DFT results

ωB97M-V/SMD//B3LYP-D4 predicts that the third transition state (TS3) on the pathway in which HF2⁻ attacks Si(OH)3-OSi(OSiH3)3 (a cluster representing SiO2) in water and cleaves its Si–O bond (3 further explicit waters, etchant at 1 mol/L, associative path; at this point: Si-O breaks) has a Wiberg bond index of the Si–O bond to the leaving group of 0.23, a central Si atomic charge (IAO) of 1.94 e and an intrinsic atomic orbital (IAO) charge of the departing oxygen of -0.88 e.